VAu intermetallic in P4/mmm, uniaxial strain ε = +3% along [001] by OFR2 => average DOS within approximately ±0.2 eV of the Fermi level 1.100 states/eV per atom, average vF 3.637 10⁵ m/s, strain energy 4.486 meV/atom, uniaxial tensile stress (negative in compression) 4.135 GPa